Formula	Space group	System	Functional	Density of states within about 0.4 eV of the Fermi level [states/eV per atom]
NbNiSi	F4̄3m, #216	neutral Ni-on-Nb antisite defect, 24-atom cell	r²SCAN+rVV10	0.581